First-principles data

1. chalcopyrite BeSiAs2 in #122: r²SCAN elastic constant C11 147 GPa, elastic constant C12 51.8 GPa, elastic constant C13 52.4 GPa, elastic constant C33 149 GPa, elastic constant C44 77.9 GPa, elastic constant C66 77.3 GPa